Compound; Case; Method; Remark; Classical turning point at 1000 eV [Å]; Classical turning point at 3000 eV [Å]
an isolated pair of neutral P and As atoms; lowest electronic state found, head-on collision, by centre-of-mass energy; scalar-relativistic r2SCAN; not checked against measurements; 0.4988; 0.3287